GaP in F-43m, No. 216, Ni substituting for Ga at an undissociated screw dislocation, Burgers vector 1/2⟨110⟩, line along ⟨110⟩, core structure: glide set, reconstructed with a double period, one defect per 15.4 Å of line by r2SCAN meta-GGA => shortest interatomic distance to Ni at the core in charge state -1 2.22 angstrom, Loewdin partial charge of the nickel atom at the dislocation core, for overall defect charge -1 0.61 e, lowest-energy site to core center distance (q = -1) 2.6 angstrom, excess Voronoi volume, in the undecorated dislocation core, of the lowest-energy site for defect charge -1 6.3 %
Si in Fd-3m, No. 227, interstitial Ni at the Frank partial of vacancy type, Burgers vector 1/3⟨111⟩, line along ⟨110⟩, fault plane (111), core structure: 5/7 ring, with every atom fourfold, one defect per 15.4 Å of line by r2SCAN meta-GGA => dNN(Ni), bulk, q = 0 2.29 angstrom, Lowdin charge of Ni, bulk defect in charge state 0 0.51 e, relaxation volume in the bulk, charge state 0 4.3 Å³